DFT results

InN (F-43m), -1.2% biaxial strain in the (001) plane by GFN1-xTB (tight binding) → energy relative to the unstrained cell 1.663 meV/atom, mean in-plane stress, positive in tension -1.282 GPa